Computed values

* PdAu2In3 in #65, -1% biaxial strain in the (100) plane: GGA-PBE (remark: doubtful) near-Fermi-level density of states (DOS, window half-width ≈ 0.4 eV) 0.374 states/eV per atom
* B2NAs in #12: rev-vdW-DF2 near-Fermi-level density of states (DOS, window half-width ≈ 0.2 eV) 0.133 states/eV per atom
* RbNiSO4 in P21: PBE+U cell parameter a 4.937 angstrom, lattice constant b 10.11 angstrom, unit cell dimension c 5.239 angstrom, ∠(a, c) of the conventional cell 115.0 °
* InSbSe3 in #160, +1.5% biaxial strain in the (0001) plane, other dimensions held: PBEsol+D3 electron band mass 0.30 mₑ
* ScTaO4 in #88: GGA-PBE wavenumber of the lowest-lying optical phonon at the Brillouin zone centre (negative if imaginary) 66.90 1/cm, orientationally averaged electronic relative permittivity ε_r,∞ 5.344, long-wavelength index of refraction (isotropic average) 2.312, linear birefringence (e-ray index minus o-ray index) -0.120
* ordered In0.75Al0.25P in #25: GGA-PBE electron band mass 0.09 mₑ
* Mg2SnSiO6 in #146: SevenNet-0 (machine-learned potential) mean atomic volume 10.4 Å^3/atom
* Cu2Se in #224: GW (G0W0 from PBE) computed minimum direct band gap 2.063 eV [experimental value: Cu2Se (fluorite, Fm-3m): band gap 1.2 eV (300 K, direct, uncertain)]
* Ca2In2O5 in #46: HSE06@PBE computed minimum direct band gap 2.257 eV
* WMo2SnSe8 in P-6m2: vdW-DF-cx (remark: doubtful: it includes the strain energy of another functional's geometry) formation energy per atom -0.45 eV/atom
* calcite-type ZnCO3, -2.4% uniaxial strain along [0001]: GLLB-SC computed minimum direct band gap 7.227 eV
* Hf2NbN3 in #164: GGA-PBEsol mean atomic volume 11.0 Å^3/atom
* MoMnO4 in #65, at 5 GPa: rSCAN net magnetization 0.64 Bohr magnetons per atom
* Ir2Cu in #225, at 20 GPa: optB88-vdW mean atomic volume 14.4 Å^3/atom
* zinc blende AlP, +0.5% biaxial strain in the (110) plane: DFT-LDA mean atomic volume 20.2 Å^3/atom
* Pd2InSb in #31: GGA-PBEsol formation energy per atom -0.49 eV/atom